Simulation summary

Crystal	Space group	Case	Method	Remark	Ionization energy [eV]	experiment
monoclinic TaNbO₅	Cm	(010)-oriented surface, slab thickness = 9.6 Å	DFT (PBEsol)	-	6.03	-
SnS₂	-	2D form	revTPSS	-	6.89	-
rhombohedral TlVC₂	R3m	(112̄0)-oriented surface, slab thickness = 7.0 Å	DFT-LDA	-	4.16	-
rhombohedral GeBi₂Te₄	R3̄m	2D form, 1 ML	rev-vdW-DF2	-	5.39	-
AlBP₂	-	2D form	DFT (PBE)	-	5.16	-
thortveitite (Sc₂Si₂O₇)	C2/m	(110)-oriented surface, slab thickness = 15.4 Å	DFT (PBEsol)	-	7.09	-
MgPbSSe	R3m	(11-20) surface, 4.0 Å film	HSE06 hybrid DFT	-	5.91	-
MoS2	-	sheet	DFT-LDA	-	6.15	-
half-Heusler YPtSb	-	(110)-oriented surface, slab thickness = 4.6 Å	r²SCAN+rVV10	-	3.50	-
orthorhombic Ag₂Se	Cmcm	(100)-oriented surface, slab thickness = 9.0 Å	RPBE	-	5.18	-
rhombohedral In₂O₃	-	(0001)-oriented surface, slab thickness = 7.4 Å	r2SCAN meta-GGA	-	6.73	In2O3 (Ia-3): ionisation energy 8.15 eV
rhombohedral GaAlO₃	R3̄	(0001)-oriented surface, slab thickness = 17.7 Å	DFT (PBEsol)	-	6.66	-
KAlF₄	-	(100) slab, roughly 7 angstroms thick, using the ordered phase's crystallographic axes	PBE+D4	-	9.06	-
trigonal ordered Zn₀.₅Hg₀.₅S₀.₅Se₀.₅	P3m1	(112̄0)-oriented surface, slab thickness = 8.3 Å	PBE+D3(BJ)	-	5.85	-
monoclinic ordered W₀.₅Mo₀.₅Te₂	C2/m	2D form, 2 ML	RPBE	-	4.62	-
monoclinic SbPO₄	P2₁/m	2D form, 2 ML	r²SCAN+rVV10	-	6.70	-
rhombohedral ordered In₀.₈Al₀.₂P₀.₆As₀.₄	R3m	(112̄0)-oriented surface, slab thickness = 4.2 Å	r²SCAN+rVV10	-	5.61	-
monoclinic ordered Sb₂Se₁.₅Te₁.₅	C2/m	2D form, 1 ML	r²SCAN+D3(BJ)	-	5.24	-
NaSnP	P63mc	(11-20) surface, 3.9 Å film	r2SCAN meta-GGA	-	3.94	-
trigonal ordered Sn₀.₂₅Si₀.₇₅C	P3m1	(112̄0)-oriented surface, slab thickness = 6.4 Å	DFT-LDA	-	5.39	-
ZrO₂	-	(101) slab, thickness ≈ 15 Å, S substituted for the outermost O	DFT (PBEsol)	-	7.08	-
α-quartz SiO₂	P3₂21	(0001)-oriented surface, slab thickness = 16.4 Å	DFT (PBEsol)	-	8.36	SiO2 (amorphous): ionisation energy 9.4 eV
MoSTe	-	2D form	SCAN	doubtful	4.58	-
rock salt PbTe	Fm3̄m	(110)-oriented surface, slab thickness = 9.1 Å	DFT (PBEsol)	-	4.73	PbTe (Fm-3m): ionisation energy 5 eV (photoemission threshold)